Calculated properties

6-atom Ru nanocluster on the CH3-capped Si(111) surface, one CH3 per top Si atom, lowest-energy 2D structure, lying flat; r²SCAN+rVV10 (remark: may include a change of the surface itself; an atom lies within the surface; the lowest form lies wholly beneath the top layer; the flat form isn't level); min. d(Ru–Ru), intracluster 2.73 angstrom; shortest distance to a surface Si atom 2.32 angstrom; μ_spin(cluster), Hirshfeld 0.0 μB; E_adh (vs. isolated cluster at its as-adsorbed geometry, positive if bound) 27.34 eV